- zinc-blende GaAs [F-43m], Ta substituting for Ga, 1 in 16: r2SCAN+D3(BJ) (remark: doubtful: it includes the strain energy of another functional's geometry) substitution energy 2.39 eV
- Cu2C3S3 [P-1], Sb substituting for C (site 1 of 3), 1 in 12: PBEsol substitution energy 2.66 eV
- Bi2Si3O9 [P63/m], Ag substituting for Bi, 1 in 4: MACE-MPA-0 (machine-learned potential) substitution energy 5.40 eV
- L12 Ag₃In, Y substituting for Ag, 1 in 24: PBEsol (remark: doubtful) substitution energy -0.69 eV
- CoPt3Ni2Al6 [C2/m], Ga substituting for Al (next to 2 Co, 2 Ni and 4 Pt), 1 in 12: PET-OMat-S (machine-learned potential) (remark: not the ground state) substitution energy 0.83 eV
- AgInSe₂ [R3̄m], Pt substituting for In, 1 in 7: MS-B86bl (remark: doubtful: it includes the strain energy of another functional's geometry) substitution energy 0.34 eV
- NbRhNi₂ [Pmmn], Pd substituting for Rh, 1 in 8: PET-MAD-S 1.6 (machine-learned potential) substitution energy 0.32 eV
- ZrCuGa [F4̄3m], Sc substituting for Zr, 1 in 8: HSE06 substitution energy 0.33 eV
- rhombohedral BiAlO₃, Zr substituting for Al, 1 in 8: HSE06 (remark: doubtful: it includes the strain energy of another functional's geometry) substitution energy 0.76 eV
- Th₃P₄ [I4̄3d], Si substituting for P, 1 in 16: r2SCAN substitution energy 2.43 eV
- PbZnSeTe, Tl substituting for Pb in a sheet, 1 in 9: HSE06 (remark: doubtful: it includes the strain energy of another functional's geometry) substitution energy 0.78 eV
- Nb₃Ni₅Sb₅ [P1], Mn substituting for Nb (site 1 of 2), 1 in 6: MS-B86bl (remark: doubtful: it includes the strain energy of another functional's geometry) substitution energy 1.34 eV
- Sr2Ga2Al [C2/m], Ge substituting for Ga (9-fold site), 1 in 12: r2SCAN substitution energy -0.62 eV
- Cd₂HgZn₃S₆ [P3m1], Cl substituting for S (next to 1 Hg and 3 Zn), 1 in 18: MACE-MPA-0+D3(BJ) (machine-learned potential) substitution energy 0.06 eV
- zinc-blende GaN [F4̄3m], Rh substituting for Ga, 1 in 16: LDA (remark: doubtful: it includes the strain energy of another functional's geometry) substitution energy 5.10 eV
- Nb₂WCN₂ [P6̄m2], P substituting for N, 1 in 8: PET-MAD-S 1.6 (machine-learned potential) substitution energy 2.07 eV
- CaMgSc₄O₈ [R3m], Ba substituting for Ca, 1 in 4: PBEsol substitution energy 3.07 eV
- Fe2TlS2 [I4/mmm], Mn substituting for Fe, 1 in 10: MS0 (remark: doubtful: it includes the strain energy of another functional's geometry) substitution energy -0.10 eV
- In₃GaAl₂As₆ [Cm], Pb substituting for In (site 2 of 3), 1 in 9: HSE06 (remark: doubtful: it includes the strain energy of another functional's geometry) substitution energy 1.67 eV
- 4Hb-TaS₂, Al substituting for Ta (site 1 of 2), 1 in 12: LDA (remark: doubtful: it includes the strain energy of another functional's geometry) substitution energy 1.09 eV
- BaCaAs2 [P-6m2], Si substituting for As, 1 in 16: r2SCAN substitution energy 2.17 eV
- Sr₃PdP₄ [Immm], Na substituting for Sr (8-fold site), 1 in 12: PBEsol substitution energy 1.93 eV
- spinel ZnGa₂O₄, Se substituting for Ga, 1 in 8: PBEsol substitution energy 5.94 eV
- CaLaPdCu [F-43m], Sr substituting for La, 1 in 8: r2SCAN (remark: doubtful) substitution energy 0.50 eV
- Sr₂Ta₂O₇ [Cmcm], K substituting for Sr (12-fold site), 1 in 8: TM (remark: doubtful: it includes the strain energy of another functional's geometry) substitution energy 4.52 eV
- ordered Ta₀.₅Nb₀.₅N [P321], C substituting for N (next to 2 Nb and 3 Ta), 1 in 18: HSE06 (remark: doubtful: it includes the strain energy of another functional's geometry) substitution energy 1.36 eV
- ordered Sc₀.₅Al₀.₅N [C2/m], Ge substituting for Al (site 3 of 3), 1 in 8: r2SCAN substitution energy 4.20 eV
- FeSi-type RuSi, Co substituting for Si, 1 in 16: r2SCAN substitution energy 2.36 eV
- Bi₂O₂Se [I4/mmm], Fe substituting for Bi, 1 in 10: PBEsol substitution energy 1.53 eV
- AgCuAl₂Te₄ [I4̄], Bi substituting for Te, 1 in 16: optB88-vdW (remark: doubtful: it includes the strain energy of another functional's geometry) substitution energy 1.58 eV
- KNaRu₂O₆ [C2/c], Ba substituting for K, 1 in 4: optPBE-vdW (remark: not the ground state; doubtful: it includes the strain energy of another functional's geometry) substitution energy -2.33 eV
- γ-GaSe [R3m], Mo substituting for Ga (site 2 of 2), 1 in 14: MACE-MPA-0+D3(BJ) (machine-learned potential) substitution energy 2.63 eV